r2SCAN meta-GGA gives the (1 0 0) MoMn2B4 surface in #71 (4.5 Å film) a density of states within about 0.2 eV of the Fermi level of 0.398 states/eV per atom, a spin polarisation near the Fermi level of 15.81 % and a largest spin moment on one atom of 3.062 μB.

PET-OMAD-S (machine-learned potential) gives a neutral vacancy on the As sublattice (site 5 of 7) in In3GaAl3As7 in #44 (28-atom cell, from the pure elements) a formation energy of 2.52 eV.

rev-vdW-DF2 gives the (11-20) SrZn2In surface in #160 (6.6 Å film) a work function of 3.56 eV.

HSE06 hybrid DFT predicts that Hf substituting for Zr in ZrNi2Si2 in #129 (1 in 8) has a density of states within about 0.4 eV of the Fermi level of 0.311 states/eV per atom.

DFT (PBEsol) predicts that Te substituting for Mg (site 2 of 2) in Mg3V2O8 in #64 (1 in 6) has a net spin moment of the cell of 2 μB and a largest spin moment on one atom of 0.497 μB.

r2SCAN meta-GGA gives Ru substituting for Co in Fe6CoPt in #47 (1 in 4) a density of states within about 0.4 eV of the Fermi level of 0.515 states/eV per atom, a spin polarisation near the Fermi level of -45.12 %, a net spin moment of the cell of 77.05 μB and a largest spin moment on one atom of 3.094 μB.

HSE06 hybrid DFT predicts that Rh substituting for Al in gahnite (ZnAl2O4) (1 in 8) has a computed widest gap near the Fermi level of 4.385 eV and a computed gap between filled and empty levels of 4.385 eV.

r2SCAN+D3(BJ) gives the (1 0 0) ScPdAuAg surface in #119 (4.0 Å film) a surface energy of 1.67 J/m².